1. reactant complex (RC) of the protolysis RhCl3(g) + CH3SH(g) → Rh(CH3S)Cl2(g) + HCl(g), spin singlet: ωB97X-D3(BJ) Rh-Cl bond length (bond that breaks during the reaction) 2.28 angstrom, Mayer bond order (MBO) of the Rh–Cl bond cleaved during the reaction 0.89, H-S bond length (bond that breaks during the reaction) 1.35 angstrom, Mayer bond order (MBO) of the H–S bond cleaved during the reaction 0.93, r(Rh–S) for the bond made in the reaction 2.18 angstrom, Mayer bond order of the Rh–S bond formed in the reaction 0.97